Computed values

- h-BN, vacancy-H pair (V_B–Hᵢ), expt. lattice, Q = -2: r²SCAN (remark: such values missed their lab check, which had only other elements) initial-state B 1s core-level binding-energy shift relative to the perfect crystal (single atom 2.3 Å from the defect center, lower value of the 2 inequivalent sites at that distance) -2.04 eV, initial-state B 1s core-level binding energy shift relative to the pristine crystal for an atom 2.3 Å from the defect center (higher value of 2 inequivalent site types at that distance) -1.84 eV, initial-state shift in B 1s core-electron binding energy (ΔCEBE) from its perfect-crystal value, for a single atom 2.4 Å from the defect center -2.62 eV, initial-state shift in B 1s core-electron binding energy (ΔCEBE) from its perfect-crystal value, for a single atom 2.6 Å from the defect center -2.59 eV, initial-state shift in B 1s core-electron binding energy (ΔCEBE) from its perfect-crystal value, for a single atom 2.7 Å from the defect center -1.59 eV, initial-state shift in B 1s core-electron binding energy (ΔCEBE) from its perfect-crystal value, for a single atom 2.8 Å from the defect center -1.67 eV